Simulation summary

rigid-ion Morse (force field) gives Ba₃GeO₅ [I4/mcm, No. 140] a volume of 18 Å³ per atom.